When Ge-substituted Hf$_{0.5}$Zr$_{0.5}$O$_2$ (monoclinic, P21/c) with a Ge cation fraction of 6.25% (lattice-matched to the polar phase's (001) plane under +3% biaxial strain, own minimum-energy orientation, cation disorder from a single Hf$_{15}$Zr$_{15}$Ge$_2$O$_{64}$ SQS) is calculated with HSE06 on r2SCAN+rVV10 geometries (remark: not checked against measurements), the calculated bandgap energy (counting any defect levels) is 5.26 eV.
When cyclo[CCHCHCHCHCHCHCH]* on Al-terminated θ-CuAl$_2$(001) is calculated with rev-vdW-DF2, the shortest interfacial C–Al bond, adsorbate C to surface Al is 2.08 Å and the maximum C-C bond length within the adsorbate is 1.44 Å.
We ran r2SCAN + T-matrix and Boltzmann transport on Ga on In's site in bixbyite In2O3 (space group Ia-3) (S6-symmetric In site, neutral, 1e20 defects/cm³) (remark: this method missed its lab check) and found that its lattice thermal conductivity κ$_L$ at 200 K is 22.3 W/mK, its lattice thermal conductivity κ$_L$ at 400 K is 9.46 W/mK and its lattice thermal conductivity κ$_L$ at 600 K is 6.26 W/mK.
When the gas-phase dissociative electron attachment e⁻ + HfCl(OMe)3 → Hf(OMe)3 + Cl⁻ is calculated with B2GP-PLYP-D3(BJ)//ωB97X-D3(BJ) (remark: not checked against measurements), the thermochemical onset at 0 K is 1.93 eV.
When the wet-etch step in which aqueous OH⁻ breaks the Si-H bond of the silicon model cluster SiH(SiH$_3$)$_2$-H (explicit solvation by 2 further H2O, 1 mol dm⁻³ etchant, associative mechanism as an alternative to the lowest route found) is calculated with ωB97M-V/C-PCM//B3LYP-D4 (remark: this method missed its lab check), the free energy of activation ΔG$_{act}$ (25 °C, max. rise from reactants or any prior minimum) is 63.5 kJ mol⁻¹.
When the gas-phase dissociation SnMe3(OH) → SnMe2(OH) + CH3 is calculated with ωB97M-V//ωB97X-D3(BJ) (remark: not checked against measurements), the dissociation energy at 0 K is 2.93 eV.
We ran r2SCAN+rVV10//rev-vdW-DF2 on the surface reaction Rh(CH$_3$C(CH$_2$)CH$_3$)(CO)$_2$(ads) → Rh(CO)$_2$(ads) + CH$_3$C(CH$_2$)CH$_3$(ads) on RhAl(110) with mixed Al/Rh termination (remark: this method puts whole depositions too far uphill) and found that its reaction energy for separately adsorbed reactants and products is 0.14 eV.
We ran optB88-vdW on rev-vdW-DF2 geometries on an ordered monolayer of the thiol C12H10S (R-SH → RS* + H*, R = biphenyl-4-yl, H* on a surface anion) on bare (101)-oriented anatase TiO$_2$ substrate (coverage 2.58 molecules nm⁻², 1 per surface cell) (remark: this kind of calculation missed its lab check; such changes were mostly too negative) and found that its ΔWF upon coating (vacuum-level offset, band bending not included) is -0.42 eV.
When interstitial H near the interface of SiO2 on Si0.75Ge0.25(001) strained to Si (2.0 Å into the amorphous SiO2 from interface 2, bonded to 1 O at charge +1, bonded to 1 H at charge -1) is calculated with DFT (r2SCAN) (remark: one site in one model; the defect moves or rebonds away from this site; its depth differs with its charge; the same calculation in HSE06 missed its lab check), the Fermi level position above the Si$_{0.75}$Ge$_{0.25}$ VBM where the stable charge state changes between +1 and -1 is 0.31 eV.
When lone gallium adatom on suspended monolayer 1H-WS$_2$ with one W and three of its coordinating S atoms missing, cut from the upper surface is calculated with HSE06+rVV10 on r2SCAN+rVV10 geometries (remark: not checked against measurements; leaving the opening costs more), the barrier to cross the sheet from its most stable binding site is 0.84 eV.
We ran r2SCAN on HSE06 geometries on a Mn-on-Ga substitution (MnGa) in monoclinic indium gallium zinc oxide InGaZnO$_4$ (space group P2/m, monoclinic) (Ga and Zn ordered in rows, charge +2, spin 1, about Cs symmetry, nucleus: O with 1 Mn at 1.73 Å, 1 Ga at 2.04 Å and 1 Zn at 2.14 Å, 1.73 Å from the atom with the most spin, mean of 2 alike) (remark: in a test radical the isotropic part was over 25% off the all-electron value) and found that its ¹⁷O A$_{iso}$ is -6.07 MHz and its ¹⁷O dipolar hyperfine coupling T (A∥ = a$_{iso}$ + 2T) is -9.65 MHz.
When O on N's site next to a vacancy of N in wurtzite AlN (space group P63mc) (charge -1, spin 1/2, about Cs symmetry, nucleus: Al with 3 N at 1.92 to 1.93 Å and 1 Al at 2.61 Å, 2.61 Å from the atom with the most spin) is calculated with r2SCAN on HSE06 geometries (remark: the isotropic part lacks core polarization), the isotropic hyperfine parameter a for ²⁷Al is -55.6 MHz and the ²⁷Al anisotropic hyperfine constant b (A∥ = a + 2b) is 2.44 MHz.
When the gas-phase reaction CH3OH → HCHO + H2 is calculated with rev-vdW-DF2//PBE0-D3(BJ) (remark: the same calculation in ωB97M-V missed its lab check on main-group barriers), the one-step enthalpy of activation, 298 K is 337.1 kJ mol⁻¹.
We ran ωB97M-V//ωB97X-D3(BJ) on gaseous SiH3(NC4H8) (name: (pyrrolidino)silane) and found that its N 2p component of the MO emptied upon vertical ionization is 68 %, its H 1s component of the MO emptied upon vertical ionization is 24 %, its C 2p component of the MO emptied upon vertical ionization is 5 % and its RMS radius of the orbital vacated by vertical ionization is 1.6 Å.
When an isolated pair of neutral Co and Mo atoms (lowest electronic state found, relative to the separate atoms) is calculated with scalar-relativistic Hartree-Fock (remark: not checked against measurements), the potential energy of interaction with the atoms 0.25 Å apart is 11477.9 eV, the potential energy of interaction with the atoms 0.3 Å apart is 7402.0 eV, the potential energy of interaction with the atoms 0.35 Å apart is 4954.0 eV, the potential energy of interaction with the atoms 0.4 Å apart is 3454.5 eV, the potential energy of interaction with the atoms 0.45 Å apart is 2462.8 eV and the potential energy of interaction with the atoms 0.5 Å apart is 1800.3 eV.
We ran ωB97M-V//PBE0-D3(BJ) on the gas-phase reaction FeBr → Fe + Br (remark: unsure, as CCSD(T) disagrees; a ground state's spin is unsure) and found that its bond strength as the dissociation enthalpy at T = 298 K is 276.3 kJ mol⁻¹, its ΔG$_r$ at 298 K and 1 bar is 248 kJ mol⁻¹, its ΔG$_r$ at 500 K and 1 bar is 228 kJ mol⁻¹ and its ΔG$_r$ at 700 K and 1 bar is 209 kJ mol⁻¹.